Computed values

Crystal; Space group; System; Functional; Remark; Result
NbO2; P63/mmc; sheet, 2 layers; PBE+D3(BJ); -; "mean nearest-neighbor separation 2.076 Å; thickness t measured between outermost atomic centres 7.152 Å; average layer-to-layer distance 4.798 Å"
BiVC₂; P3m1; 2D form, thickness 1 layer; PBE+D3(BJ); -; "mean nearest-neighbor separation 2.100 Å; thickness t measured between outermost atomic centres 8.625 Å; a 3.464 Å"
In₂GaSb₃; I4̄m2; (100) surface, 9.2 Å slab; DFT-PBE; -; "mean nearest-neighbor separation 2.773 Å; slab thickness between the outermost nuclei 7.545 Å; shortest interatomic contact 2.677 Å"
Ni3Sn4; C2/m; (001) surface, 10.2 Å film; DFT-PBE; -; "mean nearest-neighbor separation 2.567 Å; slab thickness between the outermost nuclei 8.258 Å; shortest interatomic contact 2.492 Å"
ZrMo₂N₃; P6₃22; (101̄0) surface, 8.7 Å slab; DFT (LDA); -; "mean nearest-neighbor separation 2.097 Å; slab thickness between the outermost nuclei 7.304 Å; shortest interatomic contact 2.020 Å"
Ru₂GaP; P2₁; (001) surface, 9.7 Å slab; DFT-PBE; -; "mean nearest-neighbor separation 2.372 Å; slab thickness between the outermost nuclei 8.105 Å; shortest interatomic contact 2.294 Å"
TaMoN2; P-3m1; (10-10) surface, 5.0 Å film; DFT-PBE; -; "mean nearest-neighbor separation 2.123 Å; slab thickness between the outermost nuclei 3.778 Å; shortest interatomic contact 2.111 Å"
CuPt-ordered In₀.₅Ga₀.₅P; R3m; (112̄0) surface, 4.0 Å slab; DFT-PBEsol; -; "mean nearest-neighbor separation 2.296 Å; slab thickness between the outermost nuclei 2.901 Å; shortest interatomic contact 2.196 Å"
hcp silver; P6₃/mmc; (0001) surface, 7.0 Å slab; DFT-PBEsol; -; "mean nearest-neighbor separation 2.854 Å; slab thickness between the outermost nuclei 4.649 Å; shortest interatomic contact 2.854 Å"
Y2ScInN4; C2/m; (010) surface, 6.7 Å film; DFT-PBEsol; -; "mean nearest-neighbor separation 2.136 Å; slab thickness between the outermost nuclei 5.076 Å; shortest interatomic contact 2.077 Å"
Ga₂AlBi₃; I4̄m2; (100) surface, 9.0 Å slab; DFT-PBEsol; -; "mean nearest-neighbor separation 2.735 Å; slab thickness between the outermost nuclei 7.372 Å; shortest interatomic contact 2.719 Å"
SrSnO2; P21/m; (010) surface, 6.6 Å film; DFT-PBEsol; -; "mean nearest-neighbor separation 2.134 Å; slab thickness between the outermost nuclei 4.343 Å; shortest interatomic contact 2.014 Å"
Mo₃Se₅Te; Cm; 2D form, N = 2 layers; r2SCAN+D3(BJ); -; "mean nearest-neighbor separation 2.546 Å; thickness t measured between outermost atomic centres 10.22 Å; average layer-to-layer distance 6.662 Å"
NiFe; P6̄m2; (112̄0) surface, 6.2 Å slab; DFT-PBEsol; -; "mean nearest-neighbor separation 2.413 Å; slab thickness between the outermost nuclei 4.926 Å; shortest interatomic contact 2.397 Å"
zircon-type yttrium phosphate; -; (110) surface, 7.3 Å slab; DFT-r2SCAN; -; "mean nearest-neighbor separation 1.667 Å; slab thickness between the outermost nuclei 6.665 Å; shortest interatomic contact 1.529 Å"
ordered Hf₀.₅Ti₀.₅S₂; P2/m; 2D form, thickness 1 layer; PBE+D3(BJ); -; "mean nearest-neighbor separation 2.455 Å; thickness t measured between outermost atomic centres 2.919 Å; a 3.501 Å; length of lattice vector b 6.059 Å"
wurtzite indium antimonide; -; (101̄0) surface, 12.1 Å slab; DFT-PBE; -; "mean nearest-neighbor separation 2.835 Å; slab thickness between the outermost nuclei 10.11 Å; shortest interatomic contact 2.782 Å"
Al3As2Sb; Imm2; (100) surface, 8.3 Å film; DFT-PBEsol; -; "mean nearest-neighbor separation 2.479 Å; slab thickness between the outermost nuclei 7.024 Å; shortest interatomic contact 2.433 Å"
Pt3Pd2; C2/m; (100) surface, 12.0 Å film; DFT-PBEsol; -; "mean nearest-neighbor separation 2.692 Å; slab thickness between the outermost nuclei 10.88 Å; shortest interatomic contact 2.644 Å"
scheelite lutetium orthovanadate; -; (001) surface, 11.0 Å slab; DFT-PBEsol; -; "mean nearest-neighbor separation 1.806 Å; slab thickness between the outermost nuclei 10.00 Å; shortest interatomic contact 1.695 Å"
B₄N₃P; Cm; (010) surface, 6.5 Å slab; DFT-PBEsol; -; "mean nearest-neighbor separation 1.522 Å; slab thickness between the outermost nuclei 5.962 Å; shortest interatomic contact 1.430 Å"
delafossite CuYO₂; R3̄m; (112̄0) surface, 5.3 Å slab; DFT-PBEsol; -; "mean nearest-neighbor separation 1.891 Å; slab thickness between the outermost nuclei 3.277 Å; shortest interatomic contact 1.792 Å"
PbSi2Ge3; Imm2; (010) surface, 12.2 Å film; DFT-PBEsol; -; "mean nearest-neighbor separation 2.470 Å; slab thickness between the outermost nuclei 11.50 Å; shortest interatomic contact 2.390 Å"
Zr₂N; P4₂/mnm; (100) surface, 10.7 Å slab; DFT-PBEsol; -; "mean nearest-neighbor separation 2.223 Å; slab thickness between the outermost nuclei 9.672 Å; shortest interatomic contact 2.126 Å"
InGaPAs; P3m1; (112̄0) surface, 4.1 Å slab; DFT-PBEsol; -; "mean nearest-neighbor separation 2.374 Å; slab thickness between the outermost nuclei 2.866 Å; shortest interatomic contact 2.291 Å"
o-hafnium oxide; Pca2₁; (010) surface, 5.1 Å slab; DFT-PBE; -; "mean nearest-neighbor separation 2.000 Å; slab thickness between the outermost nuclei 4.195 Å; shortest interatomic contact 1.955 Å"
chalcopyrite BeSnP₂; -; (110) surface, 7.6 Å slab; DFT-PBEsol; -; "mean nearest-neighbor separation 2.223 Å; slab thickness between the outermost nuclei 6.249 Å; shortest interatomic contact 2.111 Å"
wurtzite boron nitride; -; (112̄0) surface, 5.1 Å slab; DFT-PBEsol; -; "mean nearest-neighbor separation 1.462 Å; slab thickness between the outermost nuclei 3.720 Å; shortest interatomic contact 1.416 Å"
ordered InTe₀.₅Se₀.₅; P3m1; 2D form, N = 3 layers; r2SCAN+D3(BJ); -; "mean nearest-neighbor separation 2.741 Å; thickness t measured between outermost atomic centres 22.72 Å; average layer-to-layer distance 8.647 Å"
titanium dioxide; Pnma; (001) surface, 18.1 Å slab; DFT-PBE; -; "mean nearest-neighbor separation 1.848 Å; slab thickness between the outermost nuclei 16.77 Å; shortest interatomic contact 1.788 Å"
RbNiFeAs₂; I4̄m2; (100) surface, 7.6 Å slab; DFT-PBE; doubtful; "mean nearest-neighbor separation 2.538 Å; slab thickness between the outermost nuclei 6.730 Å; shortest interatomic contact 2.187 Å"
palladium; -; (001) surface, 13.8 Å slab; DFT-PBE; -; "mean nearest-neighbor separation 2.774 Å; slab thickness between the outermost nuclei 11.75 Å; shortest interatomic contact 2.767 Å"